DFT results

1. Bi5Ir2O12 in C2/m: r²SCAN+rVV10 formation energy -1.2 eV per atom